DFT results

| compound | system | theory | remark | binding energy Eb of the titanium 2p3/2 level with respect to the Fermi energy after calibration to one experimental line [eV] |
|---|---|---|---|---|
| NH-terminated TiN(111) (1 ML of NH on the sites of the next N layer) | surface Ti atom (bonded to 6 N; 1.1 Å below the surface's top heavy atom; one of 12 alike) | r²SCAN ΔSCF on r²SCAN+rVV10 geometries | its lab check passed, but had no case like this; an idealized termination; its calibration, in a metal, may not carry over | 454.92 |